Calculated properties

| crystal | case | method | remark | result |
|---|---|---|---|---|
| clean (0001) facet of Co | reaction [C5H7O2]* + HfCl4 → Cl* + [C5H7O2]HfCl3* at a full inhibitor layer of acetylacetone (enol) (bound by Hacac → C5H7O2* + ½ H2; 2.7 per nm²), surface cell area 1.47 nm² | rev-vdW-DF2//r²SCAN+rVV10 | not checked against measurements | reaction energy (from the separated reactants to the adsorbed products) -0.85 eV |
| a-SiO₂ (4.1 OH/nm²) | reaction O-[C3H9Si]* + MoF6 → O-MoF5* + [C3H9Si]F at a full inhibitor layer of (dimethylamino)trimethylsilane (bound by SiMe3(NMe2) + H* → SiC3H9* + C2H7N; 2.8 per nm²), less one molecule per cell,, surface cell area 1.45 nm² | rev-vdW-DF2//r²SCAN+rVV10 | not checked against measurements; one patch of a glass that a learned potential made; the separated products may be too high; the slab has a lower form | reaction energy (from the separated reactants to the separated products) 0.00 eV |
| H/GaN(0001), with the reaction site excluded from the H coverage | reaction NH2* + H* → NH3(g) (recombinative desorption) at two neighbouring top atoms (B-NH2 and Ga-H), H coverage of 3/4 monolayer, surface supercell of 1.05 nm² | RPBE//r²SCAN+rVV10 | not checked against measurements; the reference surface relaxed to a lower form | reaction energy (to the separated products) 1.23 eV; reaction energy (to the adsorbed products, before desorption) 0.74 eV; desorption energy of the gaseous product 0.49 eV |
| (CH₃)₃CNH₂* dissociation to (CH₃)₃CNH* + H* on the TiN(100) surface exposing both N and Ti | - | RPBE//rev-vdW-DF2 | not checked against measurements | reaction energy (each species adsorbed separately) 0.65 eV |
| hydrogen-passivated Si₀.₅Ge₀.₅(100)-2×1 surface with a single H bonded to every dimer atom | etch step (*Si)SiH3 + *Ge-H → *Si + *Ge + SiH4(g) (SiH4 leaving, with a neighbour's H; once the site has reacted with 2 H2), Si center with initial d(Si–H) = 1.48, 1.48, 1.49 Å and d(Si–Si) = 2.35 Å, breaking the 2.35 Å bond, cell area 1.22 nm² | HSE06-D3(BJ)//r²SCAN+rVV10 with a ωB97M-V cluster correction | not checked against measurements; may include the relief of strain in an etched pit; one random arrangement of the alloy | reaction energy (to the adsorbed products, before desorption) 1.45 eV |
| reaction MoF* → Mo* + F* on Mo(110) precovered with 10.7 F per nm² | supercell area of 1.12 nm² | RPBE//rev-vdW-DF2 | this method puts whole depositions too far uphill; the layer rearranges into a higher form than its reference, and a lower one may exist; the layer has a lower arrangement that the search missed | reaction energy (each species adsorbed separately) 0.27 eV |
| elementary step O₂* → 2O* on the W(110) surface | - | rev-vdW-DF2 | not checked against measurements | reaction energy (each species adsorbed separately) -6.97 eV |
| hydroxylated monoclinic HfO2(-111), with 2.3 terminal OH and 2.3 bridging OH per nm² | reaction O-H* + (O)2Hf(C5H5)(NMe2)* → (O)3Hf(C5H5)* + HNMe2 (later ligand exchange; following O-H* + HfCp(NMe2)3 → O-Hf(C5H5)(NMe2)2* + HNMe2 and then O-H* + O-Hf(C5H5)(NMe2)2* → (O)2Hf(C5H5)(NMe2)* + HNMe2; the grafted Hf is bonded to three O of the surface), 1.31 nm² cell | RPBE//r²SCAN+rVV10 | not checked against measurements | reaction energy (to the separated products) -0.09 eV; reaction energy (to the adsorbed products, before desorption) -0.21 eV; desorption energy of the gaseous product 0.12 eV |
| Al(CH₃CH(CH₂)CH₃)2(Cp)* → Al(CH₃CH(CH₂)CH₃)2* + (Cp)* on the Al/Co-terminated CoAl(110) surface | - | optB88-vdW//rev-vdW-DF2 | this method puts whole depositions too far uphill | reaction energy (each species adsorbed separately) -0.16 eV |
| decomposition of surface-bound CCN to surface CN and a C adatom on Si-terminated tetragonal MoSi₂(112) | - | RPBE//rev-vdW-DF2 | not checked against measurements; the surface itself rearranges | reaction energy (each species adsorbed separately) 0.81 eV |
| surface reaction CCHCHCHCHO* + O* ⟶ CCHCHCHCO* + OH* on the Rh(211) slab | - | r²SCAN+rVV10//rev-vdW-DF2 | not checked against measurements; the slab's lower magnetic state isn't used | reaction energy (each species adsorbed separately) -0.44 eV |
| organosilicate glass (SiCOH) with 25% of its bridges as Si-CH₂-Si (Si₃₂C₁₆O₄₈H₃₂ model) | reaction Si-O + HF → Si-F + H-O of one molecule with one Si-O bond, lowest of all such bonds tested | rev-vdW-DF2 on r²SCAN+rVV10 geometries | the same calculation in r2SCAN+rVV10 missed its lab check on reaction energies; the glass is a bond-switching model | reaction energy (from the free gas and the empty glass, negative if favourable) -0.56 eV |